First-principles data

Formula, Space group, Case, Method, Remark, Result
orthorhombic ErSeI, Pmmn, -, r2SCAN+D3(BJ), not the ground state, highest spin magnetic moment among all atomic sites 2.946 Bohr magnetons
tetragonal ZrZnGa2, P4/mmm, -, r2SCAN meta-GGA, -, C33 227.0 GPa; C44 69.68 GPa; Poisson's ratio νH in the Hill approximation 0.232; polycrystalline longitudinal sound velocity 5.348 km/s; S-wave velocity of the polycrystalline material 3.160 km/s; Debye characteristic temperature from elastic data 409.4 K
LaYAgCu, -, "(110) slab, around 8 Å in thickness", DFT-LDA, -, work function 3.39 eV
tetragonal WMo2Ga, P42/mmc, -, GGA-PBEsol, -, Debye characteristic temperature from elastic data 442.4 K
scheelite-type ScVO4(001), I41/a, 5.3 Å thin film, GGA-PBEsol, -, ionization energy 7.84 eV
orthorhombic Pb2SnS3(100), Immm, 8.3 Å thin film, HSE06 hybrid DFT, -, calculated Eg (direct) 1.860 eV
Ga4TeSe3, P21/m, "neutral Ga interstitial, 32-atom cell, from the pure elements", HSE06+D3(BJ), doubtful: it includes the strain energy of another functional's geometry, formation enthalpy 1.75 eV
tetragonal Ti5VAu2, P-4m2, "neutral Au antisite on the vanadium site (Au_V), 32-atom supercell, referenced to the pure elements", r2SCAN meta-GGA, -, formation enthalpy -0.25 eV
TiVO4, Pmc21, -, HSE06 hybrid DFT, -, average volume per atom 16.0 Å³/atom
hexagonal CoPt5(10-10), P-62m, 16.4 Å thin film, GGA-PBEsol, -, net spin moment 0.63 μ_B/atom
tetragonal BeSiSb2, I-42d, "Al incorporated on the Si sublattice (AlSi), 1 out of 8", HSE06 hybrid DFT, doubtful: it includes the strain energy of another functional's geometry, substitutional energy -0.05 eV
monoclinic ZrMo2O8, C2/m, "Ta incorporated on the Zr sublattice (TaZr), 1 out of 4", r2SCAN+rVV10, -, unit-cell edge length a 9.581 Å; b 6.009 Å; unit-cell parameter c 5.451 Å; average distance from the dopant site to its 6 nearest neighbors 1.976 Å; change in cell volume per atom -0.444 %